Simulation summary

Crystal, Case, Method, Remark, ΔE_ads for the molecularly adsorbed state (negative = stable) [eV]
amorphous Al2O3 with 7.2 OH per nm², "dimethylbis(methylcyclopentadienyl)hafnium adsorbed, 2.22 nm² cell", HSE06-D3(BJ)//r2SCAN+rVV10, not checked against measurements; includes a surface proton's move; one patch of a glass that a learned potential made; the slab has a lower form, -1.23
clean (110) facet of Mo, "MoOF4 adsorbed on a full inhibitor layer of aniline (bound by aniline → C6H6N* + ½ H2; 2.6 per nm²), lateral cell area: 1.54 nm²", r2SCAN+rVV10, "not checked against measurements; the adsorbed precursor is ionized, so this holds only at about one per cell", -1.83
amorphous WO3 with 4.1 OH per nm² (a model of tungsten's native oxide), "dicarbonyl(cyclopentadienyl)(ethyl)ruthenium adsorbed, 1.46 nm² cell", optB88-vdW//r2SCAN+rVV10, not checked against measurements; one patch of a glass that a learned potential made, -0.93
a-HfO2 (6.7 OH nm⁻²) with coadsorbed MoF5* + F* from MoF6 (one surface O abstracted by Mo in the relaxed structure), "H2 adsorbed, lateral cell area: 1.19 nm²", r2SCAN+rVV10, not checked against measurements; one patch of a glass that a learned potential made; the precursor's own reaction is doubtful, -0.08
clean (0001) facet of Ru, "RuO4 adsorbed on a full inhibitor layer of butanethiol (bound by BuSH → C4H9S* + ½ H2; 5.7 per nm²), lateral cell area: 1.57 nm²", r2SCAN+rVV10, "not checked against measurements; it binds more strongly between the inhibitors; the adsorbed precursor is ionized, so this holds only at about one per cell", -1.23
OH-terminated amorphous SiO2 (4.1 OH nm⁻²), "TiI4 adsorbed, lateral cell area: 1.45 nm²", rev-vdW-DF2//r2SCAN+rVV10, not checked against measurements; one patch of a glass that a learned potential made; the slab has a lower form, -0.57
a-Si3N4 surface bearing 4.3 NH2 groups and 4.3 NH groups per nm², "MoO2Cl2 adsorbed on a full inhibitor layer of CF3C2H4SH (bound by CF3C2H4SH + NH2* → C3H4SF3* + NH3; 3.4 per nm²), less one molecule per cell,, lateral cell area: 1.16 nm²", r2SCAN+rVV10, not checked against measurements; one patch of a glass that a learned potential made; the reference layer relaxed to a lower form; the slab has a lower form, -0.84
bare TiN(100), "MoO2Cl2 adsorbed on a full inhibitor layer of 1-hexyne (bound by BuCCH → C6H9* + ½ H2; 5.6 per nm²), 1.78 nm² cell", r2SCAN+rVV10, not checked against measurements, -0.52
OH-terminated amorphous Ta2O5 (4.7 OH nm⁻²), "tetrakis(dimethylamido)molybdenum adsorbed, lateral cell area: 1.27 nm²", HSE06-D3(BJ)//r2SCAN+rVV10, not checked against measurements; one patch of a glass that a learned potential made; the slab has a lower form, -1.53
clean (110) facet of W, "dichlorobis(cyclopentadienyl)hafnium adsorbed on a full inhibitor layer of (dimethylamino)trimethylsilane (bound by SiMe3(NMe2) → SiC5H14N* + ½ H2; 2.0 per nm²), lateral cell area: 1.48 nm²", r2SCAN+rVV10, not checked against measurements, -0.56
hydroxylated m-ZrO2(-111) surface (4.5 bridging OH/nm²), "MoCl5 adsorbed on a full inhibitor layer of (dimethylamino)trimethylsilane (bound by SiMe3(NMe2) + H* → SiC3H9* + C2H7N; 3.0 per nm²), less one molecule per cell,, lateral cell area: 1.33 nm²", r2SCAN+rVV10, not checked against measurements; includes a rearrangement of the surface, -1.95
OH-terminated amorphous TiO2 (4.1 OH nm⁻²), "MoCl5 adsorbed on a full inhibitor layer of aniline (bound by aniline + OH* → C6H6N* + H2O; 2.7 per nm²), lateral cell area: 1.46 nm²", r2SCAN+rVV10, not checked against measurements; includes a rearrangement of the surface; its electronic state is in doubt; one patch of a glass that a learned potential made, -1.61
"Si(110), with one H on each top Si atom", "MoO2Cl2 adsorbed, 1.25 nm² cell", r2SCAN+rVV10, not checked against measurements, -0.35
clean (111) facet of Pt, "MoO2Cl2 adsorbed on a full inhibitor layer of aniline (bound by aniline → aniline*; 1.8 per nm²), lateral cell area: 1.67 nm²", rev-vdW-DF2//r2SCAN+rVV10, not checked against measurements, -1.10
"amorphous Si2N2O substrate exposing 1.7 NH2, 3.4 OH and 3.4 NH sites per square nanometer", "HfCl4 adsorbed, lateral cell area: 1.18 nm²", optB88-vdW//r2SCAN+rVV10, not checked against measurements; includes a surface proton's move; one patch of a glass that a learned potential made; the slab has a lower form, -1.88
"amorphous MoO3 surface bearing 4.1 OH groups per square nanometer, a model of the native oxide on Mo metal", "MoOF4 adsorbed, lateral cell area: 1.46 nm²", HSE06-D3(BJ)//r2SCAN+rVV10, not checked against measurements; one patch of a glass that a learned potential made, -0.85
bare C54-TiSi2(001), "MoO2Cl2 adsorbed on a full inhibitor layer of butanal (bound by butanal → C4H7O* + H*; 3.8 per nm²), less one molecule per cell,, 1.57 nm² cell", rev-vdW-DF2//r2SCAN+rVV10, not checked against measurements; includes a rearrangement of the surface; the slab has a lower form, -2.98
Cu2O(100) with 5.6 bridging OH per nm² (a model of copper's native oxide), "bis(acetylacetonato)dicarbonylruthenium adsorbed, 1.43 nm² cell", r2SCAN+rVV10, not checked against measurements, -1.13
clean (111) facet of Cu, "bis(cyclopentadienyl)cobalt adsorbed on a full inhibitor layer of butanethiol (bound by BuSH → C4H9S* + ½ H2; 6.1 per nm²), less one molecule per cell,, lateral cell area: 1.48 nm²", optB88-vdW//r2SCAN+rVV10, not checked against measurements, -0.70